r²SCAN predicts that DyMoO$_{4}$F (space group #14) has a Pugh ratio (K/G) of 2.27, a speed of longitudinal sound waves of 5.06 km/s, a transverse wave speed c$_{T}$ of 2.66 km/s, a Debye-averaged speed of sound of 2.98 km/s, a Debye temperature T$_{D}$ of 369 K and a κ$_{ph}$,min of 1.0 W/(m K).
r²SCAN predicts that TlInGeF$_{6}$ (space group #156) has an electron effective mass in the ab plane of 0.50 m_0 and a conduction-band effective mass along c of 0.71 m_0.